Simulation summary

gaseous MgCp(iPr)⁻, doublet, anion of: (cyclopentadienyl)(isopropyl)magnesium / ωB97X-D3(BJ) (remark: the ion is at best metastable) / shortest Mg–C bond length (central atom to ligand): 2.163 Å / longest center-to-ligand Mg–C distance: 2.493 Å / C–Mg–Cp(centroid): 124 deg
bilayer of PtSSe (Se-Pt-S from the bottom) on GaS sliding from AbbA BcA to AbbA CaB stacking, stacking listed bottom to top, anions in uppercase, layers strained to a common in-plane lattice constant / rev-vdW-DF2 (remark: not checked against measurements; sensitive to the choice of valence shells) / interlayer binding energy (in AbbA CaB stacking): 16.99 meV/Å² / sliding barrier out of AbbA CaB stacking: 18.83 meV per unit cell / sliding barrier per area (out of AbbA CaB stacking): 1.665 meV/Å² / energy barrier for interlayer sliding away from AbbA BcA stacking: 11.92 meV per unit cell / peak interlayer shear stress (out of AbbA CaB stacking): 378 MPa
substrate-free (10-11) slab of 6 cation planes cut from hexagonal La₂O₃ (space group P-3m1), indices based on a 3.9 × 3.9 × 6.1 Å unit cell, 2×1 supercell, coverage of 3 H₂O per 55 Å² on each side / r2SCAN+rVV10 (remark: not checked against measurements) / interlayer spacing between cation layers 1 and 2 (numbered from the surface, averaged over both faces): 3.080 Å / interlayer spacing between cation layers 2 and 3 (numbered from the surface, averaged over both faces): 2.910 Å / interlayer spacing between cation layers 3 and 4 (numbered from the surface, averaged over both faces): 3.001 Å
SiH₃SiH₂ adsorbed at Ni/Si-terminated NiSi(111) with 1.9 nm⁻² of pre-adsorbed Me-amd, 1.54 nm² cell, Me-amd: N,N'-dimethylacetamidinate / r2SCAN+rVV10//rev-vdW-DF2 (remark: the same calculation in rev-vdW-DF2 missed its lab check on clean surfaces; the layer rearranges into a higher form than its reference, and a lower one may exist; the search may have missed a lower arrangement of the layer; the clean surface's cell may differ in width) / change in adsorption energy relative to the clean surface (positive = weaker binding): 0.21 eV
dangling bond of O3≡Si• type near the Si(110)/SiO₂ interface, 4.3 Å into the amorphous SiO2 from interface 2, total charge 0, reaction: Si-H + H′2 → Si-H′ + HH′ / r2SCAN + transition-state theory with a kT/h prefactor (remark: one path at one site in one model; the same calculation in HSE06 missed its lab check) / common logarithm of the forward rate coefficient in s⁻¹, with zero-point correction, at 125 °C: -17.9 / common logarithm of the forward rate coefficient in s⁻¹, with zero-point correction, at 400 °C: -5.1 / base-10 logarithm of the reverse rate constant (s⁻¹) including zero-point energy at 125 °C: -18.9 / base-10 logarithm of the reverse rate constant (s⁻¹) including zero-point energy at 400 °C: -5.7
reaction Ru(Me-amd)2(CO)2* → Ru(Me-amd)(CO)2* + Me-amd* on Ru(10-15) precovered with 11.8 H per nm², 1.69 nm² cell, Me-amd: N,N'-dimethylacetamidinate / r2SCAN+rVV10//rev-vdW-DF2 (remark: the same calculation in rev-vdW-DF2 missed its lab check on clean surfaces' barriers; an adsorbed state may be short-lived; the barrier may be far too high, as the path may not begin at the reactant's lowest pose; the saddle has no imaginary mode on a rigid slab) / forward activation barrier from the adsorbed reactant: 0.63 eV
Zr(NMe2)4 adsorbed on a free monolayer of h-BN, intact molecule, surface coverage 0.74 nm^-2 / r2SCAN+rVV10 / surface deformation energy: 0.01 eV / ΔE_def of the adsorbate: 0.20 eV / adsorbate-surface interaction energy relative to the deformed fragments: -0.89 eV / E_ads,nl (nonlocal dispersion part of the adsorption energy): -0.61 eV
gas-phase dissociative electron attachment e⁻ + SbMe2(NEt2) → SbMe(NEt2) + CH3⁻ / B2GP-PLYP-D3(BJ)//ωB97X-D3(BJ) (remark: not checked against measurements) / 0 K thermochemical limit for the reaction: 2.40 eV
amorphous gallium zinc oxide with an atomic Ga:Zn ratio of 1:2, Ga atom (bonded to 4 O; 3.79 Å from the defect) at interstitial H (charge +1; as a hydroxyl; nearest metals Zn at 2.3 Å, Zn at 2.4 Å, Ga at 2.5 Å, Zn at 2.8 Å and Zn at 3.0 Å) / LAK on r2SCAN geometries (remark: such values missed their lab check; a learned potential made the glass) / nuclear quadrupole coupling constant C_Q of ⁷¹Ga: 22.9 MHz
one Ar atom on free-standing graphene with a four-atom hole (one C and its three neighbours), at the bottom of the physisorption potential well / RPBE-D3(0) on r2SCAN+rVV10 geometries / total magnetization: 0.01 Bohr magnetons
O at the Σ5 symmetric tilt grain boundary on the (310) plane with [001] tilt axis in fcc Au, Au substitutional site, 0.8 Å off the boundary plane, 1 solute/0.54 nm² / DFT-r2SCAN (remark: this method missed its lab check; may depend strongly on the coverage) / segregation energy with respect to the interstitial solute in bulk Au (negative if bound): -0.46 eV
Ta(CH₃)₃(NH₂)Cl₂* dissociation into Ta(CH₃)₂(NH₂)Cl₂* + CH₃* on the nitrogen-terminated (10-11) surface of ε-TaN / rev-vdW-DF2 (remark: this method puts whole depositions too far uphill; a bond is so stretched that an adsorbate may be little more than its pieces; a pose with a barely broken bond is lower) / reaction energy at infinite separation of the adsorbed species: -2.18 eV
MgZnO2 (Pmc21) with Nb on 12.5% of the Zn sites (2.6×10²¹ cm⁻³), ordered alloy, periodic array of neutral dopants, at the undoped r2SCAN lattice, site symmetry m, no spin-orbit coupling / TASK on r2SCAN geometries (remark: not checked against measurements; the host is distorted throughout the cell; another form is close in energy, and other methods may prefer it; the conduction band edge is ill-defined) / shift due to doping of the lowest-lying minority-spin state of the split conduction band minimum (CBM): -1.434 eV / spectral weight of the lowest minority-spin CBM-derived level: 40 % / doping-induced conduction-band-edge shift ΔEc for the second-lowest split component (minority spin): 1.139 eV / 2nd-lowest Ec sublevel spectral weight (minority spin): 38 % / ΔE on doping of the third-lowest level into which the CB edge splits, minority spin: 1.727 eV / w3 of the split conduction band minimum (minority spin): 9 %
β-Si3N4(0001) with 6.0 NH2 and 6.0 NH per nm², reaction Ga-N-H* + SiH2Cl2 → Ga-N-SiH2Cl* + HCl (next cycle's ligand exchange; following N-H* + GaMe3 → N-GaMe2* + CH4 and then N-GaMe2* + NH3 → N-GaMe(NH2)* + CH4 and then N-GaMe(NH2)* + NH3 → N-Ga(NH2)2* + CH4; the grafted Ga is bonded to one N and one NH2 of the surface), 1.50 nm² cell / r2SCAN+rVV10 / difference in surface-normal dipole per cell, reacted surface without any gaseous product minus the step's starting surface (positive towards the vacuum): -0.40 e Å
hydroxylated α-cristobalite SiO₂(101) with 4.9 single silanols per nm², reaction O-H* + V(NEtMe)4 → O-V(NEtMe)3* + HNEtMe (first ligand exchange), 1.63 nm² supercell / rev-vdW-DF2//r2SCAN+rVV10 (remark: not checked against measurements) / E_ads of the unreacted molecule (negative = bound): -0.93 eV / reaction energy for the lowest-energy site found, between separated reactants and separated products: -1.31 eV
amorphous In-Ga-Zn oxide (In:Ga:Zn = 1:2:1), H atom (of a hydroxyl; nearest O at 0.970 and 2.19 Å; its O has Ga at 1.93 Å (which has 5 O), Ga at 1.94 Å (4 O)) at interstitial H (charge +1; as a hydroxyl; nearest metals Ga at 2.5 Å, Ga at 2.5 Å, Zn at 2.9 Å, In at 3.0 Å and In at 3.9 Å) / LAK on r2SCAN geometries (remark: such values missed their lab check, which had only other elements; a learned potential made the glass) / ²H quadrupole coupling constant C_Q: 0.283 MHz / quadrupolar asymmetry parameter ηQ: 0.09
Zr adsorbed on free-standing single-layer 2H-MoSe₂ / r2SCAN+rVV10 (remark: the same atoms are lower as another defect; such values missed their lab check) / (1+/0) level relative to the valence band maximum: 0.92 eV / (1+/0) level's depth below the conduction band minimum: 0.65 eV / vacuum-aligned ε(+1/0): -4.66 eV / (0/1−) level relative to the valence band maximum: 1.77 eV / (0/1−) level's depth below the conduction band minimum: -0.19 eV / vacuum-aligned ε(0/-1): -3.81 eV
beta-Ga2O3 (space group C2/m), Rh on Ga's site, octahedral Ga site, neutral, 1e20 defects/cm³, averaged over directions / PBEsol (partly with r2SCAN force constants) + T-matrix and Boltzmann transport (remark: the same calculation in r2SCAN missed its lab check) / phonon thermal conductivity kph at room temperature for a Casimir length of 20 nm: 5.61 W m-1 K-1 / phonon thermal conductivity kph at room temperature for a Casimir length of 100 nm: 9.10 W m-1 K-1 / phonon thermal conductivity kph at room temperature for a Casimir length of 1000 nm: 13.7 W m-1 K-1
α-aluminum(III) oxide (space group R-3c), C_Al–Ge_Al pair, charge +1, spin 1/2, about C3 symmetry, nucleus: Al with 6 O at 1.84 to 1.97 Å, 2.84 Å from the atom with the most spin, mean of 3 alike / DFT-HSE06 (remark: the isotropic part lacks core polarization) / isotropic ²⁷Al HFCC: 2.44 MHz / ²⁷Al anisotropic hyperfine constant b (A∥ = a + 2b): 0.96 MHz
wurtzite aluminium nitride, Ge_Al–Zr_Al pair, charge -1, spin 1/2, about Cs symmetry, nucleus: Ge with 3 N at 1.98 to 2.00 Å and 1 Zr at 2.60 Å, part of the defect, 2.6 Å from the atom with the most spin / r2SCAN on HSE06 geometries / ⁷³Ge quadrupolar coupling constant: 63.6 MHz / Voronoi spin population of the atom: 0.129 electrons
bilayer of GaSe-type Ga2SSe (Se-Ga-Ga-S from the bottom) on SnS2 sliding from AbC AccA to AbC BaaB stacking, stacking listed bottom to top, anions in uppercase, layers strained to a common in-plane lattice constant / DFT (LDA) (remark: not checked against measurements) / a: 3.620 Å / electrostatic potential step change (top − bottom, in vacuum): -103.7 mV / switchable P_2D (half the absolute change in vertical dipole per area): 0.459 pC/m / sliding barrier height leaving AbC AccA stacking: 22.38 meV per unit cell / area-normalised sliding barrier out of AbC AccA stacking: 1.973 meV/Å² / sliding energy barrier per cell from AbC BaaB stacking: 9.77 meV per unit cell
polar o-Hf₀.₅Zr₀.₅O₂ co-doped on the cation sublattice with Sc (12.5%) and Mo (6.25%), no applied stress, one quasirandom Hf₁₃Zr₁₃Sc₄Mo₂O₆₄ supercell, single-domain homogeneous reversal by way of the T phase (P4_2/nmc) / r2SCAN+rVV10 (remark: not checked against measurements) / switching barrier Eb: 35.3 meV per formula unit / ΔE between final and initial polarization states, E_final − E_initial, with dopants kept on their original sites: 4.0 meV per formula unit / Psp (half the switching charge along c): 49.8 μC/cm2
zircon-type hafnium(IV) silicate, Ti_Hf–V_Hf pair, charge -1, spin 1/2, about C1 symmetry, nucleus: Ti with 7 O at 1.81 to 2.15 Å, part of the defect, 4.0 Å from the atom with the most spin / r2SCAN on HSE06 geometries (remark: not checked against measurements; this charge is never the stable one) / CQ(⁴⁷Ti): -51.1 MHz
INT3 of HF₂⁻ attack on the Si-O bond of the Si(OSiH₃)F₂-OSiH₃ cluster model of SiO₂ in aqueous solution, no further explicit waters, etchant at 1 mol/L, associative path; at this point: adduct / ωB97M-V/SMD//B3LYP-D4 / Si-O Wiberg bond order (bond to the leaving group): 0.29 / partial charge on the central Si from IAO population analysis: 1.98 e / IAO atomic charge on the departing O atom: -0.81 e
clean Ge(100)-p(2×2) surface with asymmetric dimers, surface Ge atom (bonded to 3 Ge, and to Hf of the adsorbate; 0.4 Å below the adsorbate-free surface's top heavy atom) beside intact adsorbed HfCp(NMe2)3, adsorbate coverage of 0.78 per nm² / r2SCAN ΔSCF on r2SCAN+rVV10 geometries (remark: its lab check passed, but had no case like this; partly dissociated, with a bond stretched by over 18%; a 3p hole stands in for the 3d one) / EB(Ge 3d5/2) (adsorbate-free surface E_vac = 0, calibrated to one experimental line): 33.18 eV / Ge 3d5/2 core-level shift with respect to the substrate line: -0.62 eV / initial-state contribution to the Ge 3d5/2 core-level shift relative to the substrate peak: -0.60 eV / core-hole screening contribution to the Ge 3d5/2 BE shift relative to the substrate signal: -0.02 eV
amorphous Ga-Zn oxide (Ga:Zn = 5:1), Zn atom (bonded to 5 O; 3.16 Å from the defect) at an O vacancy (charge 0; the missing O was bonded to 3 Ga; nearest metals Ga at 1.5 Å, Ga at 1.8 Å, Ga at 2.4 Å, Zn at 3.2 Å and Ga at 3.5 Å) / DFT-r2SCAN (remark: such values missed their lab check; a learned potential made the glass) / C_Q(⁶⁷Zn): -24.4 MHz / quadrupolar asymmetry parameter ηQ: 0.87
reaction SiH3CH3* → CH3* + SiH3* on Ni-terminated δ-Ni2Si(100) (axes b < a < c) precovered with 13.4 Si per nm², supercell area of 1.05 nm² / optB88-vdW//rev-vdW-DF2 (remark: the same calculation in rev-vdW-DF2 missed its lab check on clean surfaces' barriers; the surface itself rearranges) / forward activation barrier from the adsorbed reactant: 1.67 eV / transition-state energy relative to the separately adsorbed products: 2.84 eV / transition-state level on the energy profile, with the gas-phase reactant as zero: 1.22 eV
Pt/W(100) (single adatom) / DFT-PBEsol (remark: the same calculation in r2SCAN+rVV10 missed its lab check on metal adatoms) / E_ads (vs. isolated atom, negative = bound): -7.582 eV
stepped Nb(110) with a close-packed step and a single Nb adatom / DFT-PBEsol / adatom energy at the step bottom relative to the terrace: -1.367 eV
interstitial H in non-crystalline In-Nb oxide of metal ratio In:Nb = 5:1, sample of 12 electron-trapping sites, Fermi energy at the conduction band edge / DD-PBE0 (remark: a learned potential made the glass; not checked against measurements; single trapped electrons weren't searched, and may be lower in hybrids) / proportion of sites with a stable charge of +1: 75 % / proportion of sites with a stable charge of -1: 25 %
reaction (CH₃)₂NNH₂* → N(CH₃)₂* + NH₂* on Mo(110) precovered with 2.3 (EtCp) per nm², supercell area of 1.75 nm² / optB88-vdW//rev-vdW-DF2 (remark: the same calculation in rev-vdW-DF2 missed its lab check on clean surfaces' barriers) / forward activation barrier from the adsorbed reactant: 0.39 eV
fluorinated wurtzite ZnO(0001), with 5.6 bridging F per nm², surface Zn atom (bonded to 3 O, and to Cl of the adsorbate; 1.1 Å below the adsorbate-free surface's top heavy atom; one of 3 alike) beside reacted SiMe3Cl (split into C3H9FSi (with F from the slab, with no bond to the surface) and Cl (on Zn)), coverage 0.92 per nm² / r2SCAN ΔSCF on r2SCAN+rVV10 geometries (remark: its lab check passed, but had no case like this; the slab has an unscreened polarization field; other products may be lower) / core-hole screening contribution to the Zn 2p3/2 BE shift relative to the substrate signal: 0.34 eV